Formula, Symmetry, System, Theory, Result
hcp elemental silver, -, "biaxial ε∥ = -3.6%, (0001) plane", EAM (force field), strain-induced change in total energy 32.48 meV per atom; ⟨σ∥⟩ (tension positive) -9.352 GPa
Bi4Sb2Te9, -, "ultrathin sheet, in-plane strain: -1%, biaxial", PET-OMat-S+D3(BJ) (machine-learned potential), strain-induced change in total energy 1.299 meV per atom; mean in-plane 2D stress (positive = tensile) -0.642 N/m
Na6S5O, P3, "+2% strain along [1-100], no Poisson relaxation", MACE-MPA-0 (machine-learned potential), strain-induced change in total energy 1.329 meV per atom; tension-positive uniaxial stress 0.931 GPa
berlinite (aluminum orthophosphate), P3121, "(11-20)-plane biaxial strain: -2.4%, cell clamped out of plane", MACE-MPA-0 (machine-learned potential), strain-induced change in total energy 3.632 meV per atom; ⟨σ∥⟩ (tension positive) -1.802 GPa